Calculated properties

r²SCAN+rVV10 run on Lu-doped polar orthorhombic Hf₀.₅Zr₀.₅O₂ (Pca2₁) with Lu on 6.25% of cation sites and charge-compensating vacancies on 1.56% of O sites, (001) epitaxial film, -2% biaxial strain, alloy modeled by one Hf₁₅Zr₁₅Lu₂O₆₃ SQS finished: volume per cation = 32.85 Å3, average anion off-centring along the polar direction, relative to the fluorite sites = 0.285 Å, σ∥ (mean in-plane stress, tensile positive) = -9.8 GPa
r²SCAN+rVV10 run on wurtzite AlN with substitutional Be (8.33% of cations) and substitutional O (8.33% of anions), zero pressure, single Al₄₄Be₄N₄₄O₄ SQS realization, lowest switching path found with all atoms free to move independently, 48 f.u. finished: transition-state volume per cation = 20.76 Å3, ratio of lattice constants c/a at the transition state = 1.608, calculated bandgap (at the transition state) = 4.33 eV
r²SCAN+rVV10 run on zinc blende GaN with Yb on 4.17% of the cation sites, stress-free, one quasi-random Ga46Yb2N48 cell finished: volume per cation = 23.03 Å3
r²SCAN+rVV10 run on V/N co-substituted polar orthorhombic Hf₀.₅Zr₀.₅O₂, V at 6.25% of the cation sublattice and N at 3.12% of the anion sublattice, fully relaxed Hf₁₅Zr₁₅V₂O₆₂N₂ supercell, one special quasi-random structure finished: volume per cation = 33.41 Å3, average anion off-centring along the polar direction, relative to the fluorite sites = 0.268 Å